First-principles data

Within DFT-PBE, S substituting for I in Rb2BrI (space group P4/mmm) (1 in 8) is found to have a calculated widest gap near the Fermi level of 3.555 eV and a calculated gap between filled and empty levels of 0.000 eV.
A neutral N interstitial in fcc Ir (space group Fm-3m) (27-atom cell) was studied in DFT (r2SCAN), where its density of states within about 0.4 eV of the Fermi level equals 0.893 states/eV per atom.